Computed values

aluminum vanadium oxide AlVO<sub>3</sub> [R-3], temperature: 300, mass of: V, mass: 27.0
functional: Boltzmann equation in the hybrid HSE06, with V's mass set to 27
remark: without scattering by spins
lattice thermal conductivity along the b axis at 300 K from the Boltzmann transport equation in HSE06 with the atomic mass of one element changed: 25.25 W/m-K
HSE06 phonon thermal conductivity in the c direction at 300 K from the Boltzmann transport equation with the mass of one atomic species changed: 25.89 W/m-K

lanthanum tin telluride La<sub>2</sub>SnTe [C2/c], temperature: 300, mass of: La, mass: 60.0
functional: Boltzmann equation in the hybrid HSE06, with La's mass set to 60
remark: without scattering by electrons; metallic, and in good metals electrons carry most of the heat; the lattice part leaves out scattering by electrons, so may be too high
lattice thermal conductivity along the b axis at 300 K from the Boltzmann transport equation in HSE06 with the atomic mass of one element changed: 11.17 W/m-K
HSE06 phonon thermal conductivity in the c direction at 300 K from the Boltzmann transport equation with the mass of one atomic species changed: 11.46 W/m-K